Computed values

Crystal, Space group, Case, measured, Method, Remark, Result
CuLaO2, "R-3m, rhombohedral", "temperature: 300, grain: 50", -, "Boltzmann equation in PET-MAD, on a structure that the potential relaxed and DFT didn't", -, "κl,avg (grain size 50 nm, 300 K, MLIP-BTE) 5.06 W/(m·K)"
Ca4InIr, "C2/c, monoclinic", -, -, "r²SCAN, from the optical spectrum", -, intraband plasma frequency 2.28 eV
BBr3Mo8S16, "R32, rhombohedral", -, -, r²SCAN+rVV10, -, calculated band-gap energy 1.2 eV
AuPSr2, "Fm-3m, cubic", -, -, hybrid DFT (HSE06), -, magnetic moment 0.0 Bohr magnetons per atom
AsCsSr2, "R-3m, rhombohedral", -, -, r²SCAN+rVV10, -, transport spin polarisation Pt (negative for minority spin) 23 %; vF (rms) 4.13 10⁵ m/s; minimum plasma frequency over all directions 1.20 eV; electron mean free path–resistivity product λρ_0 51.0 10⁻¹⁶ Ω m²; ρλ figure of merit along the optimum axis 39.2 10⁻¹⁶ Ω m²; worst-axis ρλ product 127.7 10⁻¹⁶ Ω m²
FeSi3, "P2_1/m, monoclinic", "(100) facet, no spin", -, DFT (r2SCAN), -, surface energy γ 1.6 J/m2
BaBeSi, "P-6m2, hexagonal", -, -, r²SCAN+rVV10, -, heat of formation -0.3 eV atom⁻¹
Mg4N12P6Te, "P1, triclinic", -, -, DFT (r2SCAN), -, magnetic moment 0.0 Bohr magnetons per atom
MnNi2Sc, "P4/mmm, tetragonal", (101) facet, -, DFT (r2SCAN), -, surface energy γ 1.7 J/m2
Hf2MgN3, "P-3m1, trigonal", spin-orbit: if heavy, -, "the bands' velocities (r²SCAN, with PBEsol's spin-orbit correction)", -, "r²SCAN intraband plasma frequency with spin-orbit coupling correction, if any 4.65 eV"
Al4BeMgMn2Mo3O16, "P3m1, trigonal", -, -, hybrid DFT (HSE06), -, heat of formation -2.5 eV atom⁻¹
F5LiMnNa2, "Ima2, orthorhombic", -, -, r²SCAN+U, -, "calculated smallest direct band-gap energy Eg,dir 3.94 eV"
Al2Fe2SiTe2, "P-3m1, trigonal", "double counting: fixed, bands: r2scan, kelvin: 600, wavelength: 5000", -, r²SCAN+DMFT at 600 K with no U on the anions and a fixed double counting, -, "band gap in the paramagnetic state (DMFT optics) 0.0 eV; reflectance at a wavelength of 5000 nm from dynamical mean-field theory 75 %; solar absorptance αs of a planar surface (DMFT) 66 %; light transmittance τv (metal film, thickness 10 nm, DMFT) 57 %"
HfOZr2, "Pnna, orthorhombic", (210) facet, -, DFT (r2SCAN), -, surface energy γ 1.9 J/m2
Pt2SiSr, "R-3m, rhombohedral", (10-17) facet, -, DFT (r2SCAN), perhaps lowered by a distortion, surface energy γ 1.1 J/m2
CaLa3Te4, "Pm-3m, cubic", -, -, "r²SCAN+rVV10, for the best-conducting or the mean polarisation", above a zero of ε1 at 1.67 eV that is too damped to count, energy of the first plasmon for the polarisation of highest conductivity or averaged over polarisations 10.09 eV
Ga4Si, "I4/m, tetragonal", -, -, G0W0@r²SCAN, -, "τe at 2 eV (G₀W₀) 13.2 fs; G0W0 electron inelastic mean free path at 2 eV 19.2 nm; G0W0 electron inelastic mean free path at 5 eV 3.4 nm; inelastic lifetime τ of 2 eV holes in the G0W0 approximation 11.1 fs; hole λ_inel (2 eV, G₀W₀) 15.0 nm"
Tm10AsS11, C2/m, -, -, DFT (r2SCAN), -, shear modulus G 46 GPa; Young modulus 116 GPa
BaC3Ga, "P6/mmm, hexagonal", -, -, DFT (r2SCAN), -, magnetic moment 0.0 Bohr magnetons per atom
calcium metaborate-I, -, temperature: 300, -, Boltzmann equation in the hybrid HSE06, -, "mean phonon thermal conductivity at 300 K from Boltzmann transport with the HSE06 hybrid functional 3.92 W/(m·K); lowest principal lattice thermal conductivity (LTC) at 300 K from an HSE06 phonon BTE calculation 1.98 W/(m·K); κL anisotropy (max/min) at 300 K from the HSE06 phonon BTE 3.94; phonon ⟨Γ/ω⟩ at 300 K (HSE06, BTE) 3.98 %; proportion of lattice thermal conductivity due to interband phonon tunnelling at 300 K (Boltzmann transport, HSE06) 12.23 %"
Al2Mg3O18Si6, "Cccm, orthorhombic", -, -, DFT (r2SCAN), -, bulk modulus B0 137 GPa
Ga2InP3, "Cmc2_1, orthorhombic", -, -, DD-r²SCANH with spin-orbit coupling, -, calculated band-gap energy 2.2 eV
GaLu2Si, "Amm2, orthorhombic", -, -, DFT (r2SCAN), -, bulk modulus B0 91 GPa
AgAsGeO5, "Pna2_1, orthorhombic", -, -, r²SCAN+rVV10, -, V/N 12 A^3/atom
lutetium monotelluride (LuTe), "P-6m2, hexagonal", -, -, r²SCAN+rVV10, -, density ρ 9.23 g/cm3; energy above the convex hull of competing phases 6 meV per atom; cohesive energy 4.87 eV atom⁻¹; density of states at the Fermi energy 0.38 per eV per atom
beryllium sulphide (BeS), "Imm2, orthorhombic", -, -, DFT (r2SCAN), -, magnetic moment 0.0 Bohr magnetons per atom
AsBiO3, "P2_1/c, monoclinic", -, -, a fit to the RPA's screening (on r²SCAN's bands), -, screening parameter 1.32 Å⁻¹
Cs2NiO3, "Cmcm, orthorhombic", -, -, r²SCAN+U, -, bulk modulus B0 31 GPa
O7Pt3Zn, "Pnma, orthorhombic", -, -, r²SCAN+U, -, heat of formation -0.9 eV atom⁻¹
BaBiCdNa, "F-43m, cubic", "temperature: 300, bands: hse06, carriers: holes, doping: 19", -, r²SCAN's bands fitted to HSE06's (with spin-orbit coupling), -, Eg used (HSE06+SOC) 0.34 eV
y-yttrium pyrosilicate, -, -, Y2Si2O7 (phase not stated): density 4.06 g/cm³, DFT (r2SCAN), -, density ρ 4.06 g/cm3; energy above the convex hull of competing phases 6 meV per atom; cohesive energy 6.91 eV atom⁻¹
AsGaGe, "Pmn2_1, orthorhombic", -, -, Boltzmann equation in r²SCAN+rVV10, -, "fraction of the phonon thermal conductivity carried by interband tunneling at 300 K (r2SCAN BTE) 1.09 %; ratio of maximum to minimum directional lattice thermal conductivity at 300 K from the Boltzmann transport equation with the r2SCAN functional 1.11; smallest eigenvalue of the κL tensor at 300 K (r2SCAN-BTE) 34.72 W/(m·K); mean relative phonon linewidth at 300 K (BTE, r2SCAN) 0.51 %; r²SCAN+rVV10 κl,avg at T = 300 K 36.0 W/(m·K)"